When the attack of F⁻(aq) that cleaves the Hf–O linkage in HfF3–OSi(OH)3 (a molecular model of hafnium silicate) (3 further explicit waters, etchant at 1 mol/L, a path on which the metal first binds the new group) is calculated with LC-ωPBE-D3(BJ)/SMD//B3LYP-D4 (remark: this method missed its lab check; includes the metal's uptake of water; the metal may hold too few waters; forms with a further bridge, which can be much lower, were left out), the Gibbs free energy change from the isolated reactants to transition state 3 (hafnium–oxygen bond scission) at 25 °C is -56.4 kJ mol⁻¹.
When the aqueous reaction Si(OH)3-NHSiH3 + F⁻ (Si–N cleavage, SiN_x cluster model) (4 further explicit waters, etchant at 1 mol/L, associative path) is calculated with ωB97M-V/C-PCM//B3LYP-D4 (remark: this method missed its lab check; in ωB97M-V/SMD it lies below a neighboring minimum, so is no barrier from that side), the ΔG(separated reactants → H-transfer TS3) at 25 °C is 47.2 kJ mol⁻¹ and the ΔG(TS4) vs. separated reactants (Si–N cleavage, 25 °C) is 32.7 kJ mol⁻¹.
When the aqueous cleavage of the Si-N bond of Si(NHSiH3)3-NH2 (a cluster model of silicon nitride) by HO2⁻ (keeping its O-O bond) (3 further explicit waters, etchant at 1 mol/L, associative path) is calculated with LC-ωPBE-D3(BJ)/SMD//B3LYP-D4 (remark: this method missed its lab check; in ωB97M-V/SMD it lies below a neighboring minimum, so is no barrier from that side), the Gibbs free energy change from the isolated reactants to transition state 3 (silicon–nitrogen bond scission) at 25 °C is 15.7 kJ mol⁻¹.
We ran ωB97M-V/SMD//B3LYP-D4 on reaction of aqueous HF and H3O⁺ with the B(NH2)2–NHB(NH2)2 cluster (BN model) breaking the B–N bond (3 further explicit waters, etchant at 1 mol/L, its parts already together, associative path) (remark: this method missed its lab check; in ωB97M-V/SMD it lies below a neighboring minimum, so is no barrier from that side) and found that its ΔG(separated reactants → H-transfer TS3) at 25 °C is -57.2 kJ mol⁻¹ and its free energy of the H-transfer transition state TS4 relative to the isolated reactants at 25 °C is -60.1 kJ mol⁻¹.